We ran optB88-vdW//r²SCAN+rVV10 on the reaction O-H* + Hf(NO3)4 → O-Hf(NO3)3* + HNO3 on TiN(111) terminated by a full O overlayer where the next N plane would sit, with one H per three O (supercell area of 0.93 nm²) (remark: not checked against measurements) and found that its E(separated products) − E(separated reactants) is -0.82 eV and its ΔE_rxn (separated reactants → separated products, surface annealed) is -0.92 eV. When splitting of chemisorbed SiH2I into adsorbed SiHI and a hydrogen adatom on Si-terminated MoSi2(112) with the tetragonal structure is calculated with r²SCAN+rVV10//rev-vdW-DF2 (remark: not checked against measurements), the reaction energy at infinite separation of the adsorbed species is -0.46 eV. We ran optB88-vdW//rev-vdW-DF2 on the reaction BHOH* → BH* + OH* on Mo(110) (remark: not checked against measurements) and found that its reaction energy at infinite separation of the adsorbed species is -0.12 eV. We ran r²SCAN+rVV10 on the reaction Si-O + HF → Si-F + H-O of one molecule with one Si-O bond in non-crystalline SiO2 (one bond selected for low ETS, r = 1.62 Å, CN(attacked Si) = 4 O, CN(leaving O) = 2 Si, θ(Si–O–Si) = 128°) (remark: this method missed its lab check on reaction energies; a learned potential made the glass) and found that its reaction energy relative to the gas-phase molecule and the pristine glass (negative = exothermic) is -0.33 eV. When Co–CH3N(CH2)CH2CH2N(CH3)CH3 bond cleavage, Co(CH3N(CH2)CH2CH2N(CH3)CH3)* → Co* + CH3N(CH2)CH2CH2N(CH3)CH3*, on Co/Si-terminated CoSi (100) is calculated with rev-vdW-DF2 (remark: this method puts whole depositions too far uphill), the reaction energy at infinite separation of the adsorbed species is 0.77 eV. When the reaction Ru(C6H6)(chd)* + O* → Ru(chd)* + cyclo[CH(O)CHCHCHCHCH]* on Ru(10-15) (chd: 1,3-cyclohexadiene) is calculated with RPBE//rev-vdW-DF2 (remark: this method puts whole depositions too far uphill), the reaction energy at infinite separation of the adsorbed species is -0.72 eV. We ran rev-vdW-DF2//r²SCAN+rVV10 on the reaction C6H5S* + H* → PhSH at a full inhibitor layer of benzenethiol (bound by PhSH + NH2* → C6H5S* + NH3; 3.4 per nm²) on amorphous Si3N4 film surface with NH2 and NH site densities of 4.3 and 4.3 nm⁻², respectively (supercell area of 1.16 nm²) (remark: r2SCAN+rVV10 missed its lab check on layers' densities and losses; its edge-sharing tetrahedra may be unusually reactive; one patch of a glass that a learned potential made; the slab has a lower form) and found that its reaction energy ΔE, products in the adsorbed state is 2.76 eV, its reaction energy after desorption of the gaseous product is 3.56 eV and its ΔE_des (gaseous product) is 0.79 eV. We ran RPBE//r²SCAN+rVV10 on the etch step (*Ge)SiF3 + F(g) → *Ge• + SiF4(g) (F• breaking the last Si-Ge back bond, from the Si side; once the site has reacted with 2 F2) on Si0.5Ge0.5(100)-(2×1), with one F on each dimer atom (Si site, starting bonds (Å): F 1.56, F 1.59, F 1.59, Ge 2.36, cell 1.22 nm²) (remark: not checked against measurements; its electronic state is in doubt; one random arrangement of the alloy) and found that its reaction energy from the separated reactants to the adsorbed products, before desorption is -4.85 eV and its energy to desorb the gaseous product is -0.25 eV. We ran RPBE//rev-vdW-DF2 on the elementary step CHCHCHC* + * → CHCHCC* + H* on CoSi2(111) with Si termination (remark: not checked against measurements) and found that its reaction energy at infinite separation of the adsorbed species is 0.63 eV. We ran r²SCAN+rVV10//rev-vdW-DF2 on the fragmentation of adsorbed SiH3SiHSiH3 into SiH3SiH and SiH3 adspecies on Si-terminated NbSi2(10-12) (remark: not checked against measurements) and found that its reaction energy at infinite separation of the adsorbed species is -0.68 eV. We ran RPBE//rev-vdW-DF2 on the surface reaction COH_ads → OH_ads + C_ads at the Al/Rh-terminated (110) surface of RhAl (remark: not checked against measurements) and found that its reaction energy at infinite separation of the adsorbed species is 0.71 eV. When the elementary step Al(CH3)2ClI* + * → Al(CH3)2I* + Cl* on Al3Ti(110) with Al termination is calculated with rev-vdW-DF2 (remark: this method puts whole depositions too far uphill; an adsorbate has partly split), the reaction energy at infinite separation of the adsorbed species is -0.01 eV. When the reaction Ir(cod)(Cp)* → Ir(Cp)* + cod* on Ir(211) (cod: 1,5-cyclooctadiene) is calculated with r²SCAN+rVV10//rev-vdW-DF2 (remark: this method puts whole depositions too far uphill), the reaction energy at infinite separation of the adsorbed species is -3.88 eV. We ran r²SCAN+rVV10//rev-vdW-DF2 on the decomposition of surface-bound CH2C(OH)CHCO to surface-bound CH2C(O)CHCO and hydrogen adatom on Rh(111) (remark: not checked against measurements; the slab's lower magnetic state isn't used) and found that its reaction energy at infinite separation of the adsorbed species is -0.29 eV. When the reaction SiFI* → SiF* + I* on Si-terminated IrSi(011) (axes b < a < c) is calculated with r²SCAN+rVV10//rev-vdW-DF2 (remark: not checked against measurements), the reaction energy at infinite separation of the adsorbed species is 0.13 eV. We ran ωB97M-V//r²SCAN+rVV10 on the reaction OH* + MeSO3H → O3SMe* + H2O (surface group's replacement) on hydroxylated bixbyite Y2O3(111) surface with a bridging OH density of 3.1 nm⁻² (surface supercell of 1.94 nm²) (remark: not checked against measurements) and found that its reaction energy at the most stable site found, from separated reactants to separated products is -2.01 eV. We ran rev-vdW-DF2 on the decomposition CoI* ⟶ Co* + I* over Al/Co-terminated CoAl(110) (remark: this method puts whole depositions too far uphill; the program warned about an electronic state) and found that its reaction energy at infinite separation of the adsorbed species is -0.26 eV. When Al–Cl bond cleavage (Al(CH3CH(CH2)CH3)2Cl* → Al(CH3CH(CH2)CH3)2* + Cl*) on the Al/Ir termination of IrAl(110) is calculated with RPBE//rev-vdW-DF2 (remark: this method puts whole depositions too far uphill; an adsorbate has partly split), the reaction energy at infinite separation of the adsorbed species is 0.03 eV. We ran rev-vdW-DF2//r²SCAN+rVV10 on the etch step Cl2(g) → 2 Cl (each on 3 W) (Cl2 breaking its Cl-Cl bond) on clean W(110) (cell area 1.13 nm²) (remark: not checked against measurements) and found that its E(product) − E(separated reactants) is -5.66 eV. We ran optB88-vdW//r²SCAN+rVV10 on the reaction OH* + AcOH → OAc* + H2O (AcOH = acetic acid) on a-Al2O3 slab with 7.2 surface OH per nm² (supercell area of 1.11 nm²) (remark: not checked against measurements; one patch of a glass that a learned potential made; the slab has a lower form) and found that its reaction energy from the separated reactants to the adsorbed products is -0.97 eV. We ran r²SCAN+rVV10//rev-vdW-DF2 on the reaction TiCpCl3* + AlCl3* → TiCpCl2* + AlCl4* on Al-terminated γ-TiAl(110) (remark: this method puts whole depositions too far uphill; the energy of spin polarization is rev-vdW-DF2's; the slab's lower magnetic state isn't used) and found that its reaction energy at infinite separation of the adsorbed species is -0.66 eV. When the elementary step CH3CH2C* + * → CH3CHC* + H* on Al3Ta(110) with Al termination is calculated with optB88-vdW//rev-vdW-DF2 (remark: not checked against measurements), the reaction energy at infinite separation of the adsorbed species is 0.46 eV. We ran rev-vdW-DF2 on breakdown of CH3CCHCCH already adsorbed on Ni/Si-terminated NiSi(111) into CH3CCHC* and CH* (remark: not checked against measurements) and found that its reaction energy at infinite separation of the adsorbed species is 0.33 eV. We ran rev-vdW-DF2 on the reaction Al(Me-amd)* → Al* + Me-amd* on Al-terminated θ-CuAl2(001) precovered with 10.9 Al per nm² (1.46 nm² cell, Me-amd: N,N'-dimethylacetamidinate) (remark: this method puts whole depositions too far uphill; the surface itself rearranges; an adsorbed state may be short-lived) and found that its reaction energy at infinite separation of the adsorbed species is -0.15 eV.